First-principles data

Compound; Symmetry; Case; Theory; Remark; Result
V adatom/4H-SiC(0001):H (one H on each outermost Si); -; -; HSE06//r2SCAN+rVV10; the same calculation in r2SCAN+rVV10 missed its lab check on barriers; hopping diffusion barrier in the easiest direction 0.115 eV
A-type lanthanum oxide; -; La-site Sb (Sb_{La}), M_tot = 0 μ_B at q = +2, M_tot = 1 μ_B at q = +1, metastable state at q = +2; HSE06; "one charge is never the lowest (negative U); such energies were too low in their lab check"; "vertical emission energy if radiative (electron capture at charge +2) 1.57 eV; vertical photoionization energy (electron release from charge +1) 4.68 eV"
amorphous indium zinc oxide with an atomic In:Zn ratio of 1:5; -; Zn atom (bonded to 4 O at 1.92 to 1.98 Å) (the lower in coupling of 2 such), melt-quench model no. 3, without defects; r2SCAN with semicore states; "such values missed their lab check; a learned potential made the glass"; quadrupole coupling C_Q of ⁶⁷Zn 12.1 MHz
SiF4 adsorbed on α-cristobalite SiO2(101) with 4.9 F per nm²; -; coverage 0.61 per nm², intact; rev-vdW-DF2//r2SCAN+rVV10; not checked against measurements; adsorption energy (negative if bound) -0.21 eV
Al_Mg-doped MgZnO2 (Pmc21) at 6.25% site fraction, 1.3×10²¹ Al/cm³; -; chemically ordered alloy, periodic neutral impurities, r2SCAN lattice of the undoped host, spin-orbit coupling neglected; TASK on r2SCAN geometries; the same calculation in HSE06 missed its lab check; "optical effective mass along a (undoped host with as many electrons in rigid bands) 0.502 m_e; optical effective mass along b (undoped host with as many electrons in rigid bands) 0.531 m_e; optical effective mass along c (undoped host with as many electrons in rigid bands) 0.513 m_e"
Si(100)-(2×1):H with one H bonded to each Si of every dimer; -; "band of the rock of CH3 bonded to C (mixed with the N-C stretch of CH3 bonded to N; the higher in wavenumber of 2 such; one mode per cell) at the reacting site after the step Si-H* + Hf(NEtMe)4 → Si-Hf(NEtMe)3* + HNEtMe, in-plane cell area of 1.2 nm²"; r2SCAN+rVV10; the product may have lower forms; share of the named motion in the band 21 %
dimolybdenum nitride; I4_1/amd; diffusion of interstitial Fe; PBEsol on r2SCAN geometries; -; magnetic moment of Fe (at the transition state) 0 μB
amorphous In-Ga oxide (In:Ga = 1:2); -; "O atom (bonded to 2 In and 2 Ga; 3.61 Å from the defect) at interstitial H (charge +1; as a hydroxyl; nearest metals Ga at 2.5 Å, In at 2.6 Å, Ga at 2.6 Å, In at 2.7 Å and In at 2.9 Å)"; r²SCAN; "such values missed their lab check; a learned potential made the glass"; "quadrupole coupling C_Q of ¹⁷O 3.72 MHz; field-gradient asymmetry η 0.42"
SiO2 on (1-100) GaN; -; "Si atom (bonded to 3 O at 1.61 to 1.63 Å and 1 Si at 2.41 Å; 1.2 Å from the defect's centre; 4.6 Å into the amorphous SiO2 from the interface) at an O vacancy (charge 0; 4.3 Å into the amorphous SiO2 from the interface) in a stack"; HSE06 ΔSCF; "atoms' shifts narrowly missed their lab check; one small model of the interface; the frozen core made Si's shifts 12% too large in test molecules"; core-level Si 2p binding-energy shift (relative to the same atom without the defect) -0.73 eV
amorphous indium zinc oxide with an atomic In:Zn ratio of 1:3; -; "O atom (bonded to 4 Zn; 3.30 Å from the defect) at an O vacancy (charge +2; the missing O was bonded to 2 In and 2 Zn; nearest metals Zn at 2.3 Å, Zn at 2.4 Å, In at 2.5 Å, In at 2.6 Å and Zn at 2.9 Å)"; LAK on r2SCAN geometries; "such values missed their lab check; a learned potential made the glass"; quadrupole coupling C_Q of ¹⁷O 2.29 MHz
trimolybdenum silicide; Pm-3n; P interstitial (P_{i}), P_P2 = 1 bar, solid solution only, compounds not considered; PBEsol on rescaled r2SCAN geometries; not checked against measurements; "log10 of the solubility in P atoms per host atom (100 °C) -59.9; log10 of the solubility in P atoms per host atom (400 °C) -35.0; log10 of the solubility in P atoms per host atom (800 °C) -23.4"
monoclinic (P21/c) ZrO2 with Al on 12.5% of the cation sites and compensating vacancies on 3.12% of the O sites, with the dopants filling adjacent cation planes in turn, normal to the polar phase's c axis; -; stress-free, Zr28Al4O62 cell; r2SCAN+rVV10; the monoclinic phase is strongly distorted; "mean static permittivity (at fixed strain) 19.0; lowest principal static permittivity (at fixed strain) 16.2; middle principal static permittivity (at fixed strain) 18.8; highest principal static permittivity (at fixed strain) 22.0"
single-layer MoS2 loaded with 5.7 nm⁻² of added O; -; recoil ejection of SO2 from the surface, S at z_top − 1.18 Å (z_top = highest atom), SO2 kicked as one unit along the outward normal, bonded to the surface via 2 S-O and 1 S-Mo, A = 1.40 nm², T = 0 K; r²SCAN; not checked against measurements; frozen-atom removal energy (to take neutral SO2 far away with every atom frozen) 5.23 eV
amorphous indium zinc oxide with an atomic In:Zn ratio of 2:1; -; "Zn atom (neighbours O at 1.96, 2.00, 2.06 and 2.14 Å; H at 1.67 Å; nearest metal In at 3.00 Å; 1.67 Å from the defect) at interstitial H (charge -1; as H on metal; nearest metals Zn at 1.7 Å, In at 1.9 Å, In at 2.7 Å, In at 3.1 Å and In at 3.2 Å)"; r2SCAN ΔSCF; "not checked against measurements; a learned potential made the glass; usually not the lowest form at this charge; without the cell's charged background, about 0.2 eV higher per unit of positive charge"; core-level Zn 2p binding-energy shift (relative to its element's mean in the defect-free film) -0.39 eV
pristine copper (100) substrate; -; O atom (bonded to C, and to Cu of the surface) of intact adsorbed acetic acid, coverage = 0.99/nm2; RPBE ΔSCF on r2SCAN+rVV10 geometries; -; core-level O 1s binding energy (from the Fermi level, calibrated to one measured line) 532.21 eV
GaF3(01-12) (5-fold-coordinated site); -; ligand transfer F* + HCOOH → HCOO* + HF, which hands HCOO to a top Ga atom (originally bonded to 5 F), surface area of 2.01 nm² per cell; RPBE//r2SCAN+rVV10; not checked against measurements; "adsorption energy before reaction (negative if bound) -0.90 eV; reaction energy (from the separated reactants to the separated products) -0.44 eV; reaction energy (from the separated reactants to the adsorbed products, before desorption) -1.15 eV; desorption energy of the gaseous product 0.71 eV"
rearranged form of bare monoclinic HfO2(001), then modified (O replaced by 2 Cl: 5.7 per nm²); -; recoil ejection of HfCl2 from the surface, kick along the outward normal to the group HfCl2 as a whole, which has 1 Hf-O and 2 Hf-Cl bonds to the surface and whose Hf lies 1.98 Å below the highest atom, 1.06 nm² cell at 0 K, one trajectory after a recoil of 3.963 eV; r2SCAN molecular dynamics; may be off, as the trajectory didn't conserve energy well; "gain in potential energy (at 32.04 fs) 1.05 eV; gain in potential energy (at 77.04 fs) 1.97 eV; gain in potential energy (at 155.04 fs) 2.79 eV; gain in potential energy (at 248.04 fs) 2.82 eV; gain in potential energy (at 353.03 fs) 2.89 eV; gain in potential energy (at 485.03 fs) 3.14 eV"
amorphous gallium zinc oxide with an atomic Ga:Zn ratio of 5:1; -; "O atom (of a hydroxyl; neighbours Ga at 1.87 Å (which has 5 O), Ga at 1.94 Å (5 O); H at 0.994 Å; 0.99 Å from the defect) at interstitial H (charge +1; as a hydroxyl; nearest metals Ga at 2.4 Å, Ga at 2.4 Å, Ga at 2.6 Å, Zn at 2.7 Å and Zn at 3.1 Å)"; LAK ΔSCF on r2SCAN geometries; "a learned potential made the glass; without the cell's charged background, about 0.2 eV higher per unit of positive charge"; core-level O 1s binding-energy shift (relative to its element's mean in the defect-free film) 1.22 eV
heavily doped GaSb (F-43m) with 1.56% substitution of Sb by Si ([Si] = 2.7×10²⁰ cm⁻³); -; periodically arranged neutral impurities, cell dimensions from r2SCAN+rVV10 for the undoped crystal, no spin-orbit interaction; TASK on r2SCAN geometries; not checked against measurements; "energy of the conduction valley at L relative to the band edge (undoped host) 0.217 eV; change on doping in the energy of the conduction valley at L relative to the band edge -0.005 eV; energy of the conduction valley at 0.81 of the way from Γ to X relative to the band edge (undoped host) 0.670 eV; change on doping in the energy of the conduction valley at 0.81 of the way from Γ to X relative to the band edge -0.006 eV"
the reaction H2O* → OH* + H* on Mo(321) precovered with 2.7 CH2CHCH2 per nm²; -; 1.11 nm² cell; r2SCAN+rVV10//rev-vdW-DF2; the same calculation in rev-vdW-DF2 missed its lab check on clean surfaces' barriers; "reverse activation barrier from the separately adsorbed products 2.12 eV; energy of the transition state less that on the clean surface, both relative to the gas 0.18 eV"
a-GeO2; -; reaction Ge-O + HBr → Ge-Br + H-O of one molecule with one Ge-O bond, single 1.75 Å bond picked for low TS energy, attacked Ge 4-fold coordinated by O, leaving O 2-fold coordinated by Ge, bond angle at that O 127°; r2SCAN+rVV10; "this method missed its lab check on reaction energies; a learned potential made the glass"; "free energy of reaction (each gas at 1 bar, 25 °C) -0.32 eV; free energy of reaction (each gas at 1 bar, 400 °C) 0.24 eV; free energy of reaction (each gas at 1 bar, 900 °C) 0.94 eV"
amorphous indium gallium oxide with an atomic In:Ga ratio of 2:1; -; O atom (bonded to 1 In and 2 Ga at 1.82 to 2.08 Å), melt-quench model no. 7, without defects; LAK on r2SCAN geometries; "such values missed their lab check; a learned potential made the glass"; quadrupole coupling C_Q of ¹⁷O 5.56 MHz
Ta2N; P-31m; Ga migration by the vacancy mechanism, on Ta's site, paired with a vacancy of Ta; PBEsol on r2SCAN geometries; the same calculation in r2SCAN missed its lab check; activation energy of diffusion at a fixed vacancy concentration 3.28 eV
amorphous phase of In-Ga-Zn-O with 2:3:1 cation stoichiometry; -; O atom (bonded to 1 In, 2 Ga and 1 Zn at 1.91 to 2.42 Å), melt-quench model no. 4, without defects; LAK on r2SCAN geometries; "such values missed their lab check; a learned potential made the glass"; quadrupole coupling C_Q of ¹⁷O 2.62 MHz